Computed values

crystal  symmetry  theory  formation energy per atom [eV/atom]
GaNiSc  Imma  HSE06  -0.64
AsIn2LiS2  I-4m2  PBEsol  -0.68